| compound | symmetry | case | method | remark | total energy minus that of the P6̄m2 configuration in which 33% of pairs are unlike [meV/atom] |
|---|---|---|---|---|---|
| ordered GaTe₀.₅Se₀.₅ | P6̄m2 | P-6m2 order with 0% unlike pairs | LDA | doubtful: it includes the strain energy of another functional's geometry | 0.411 |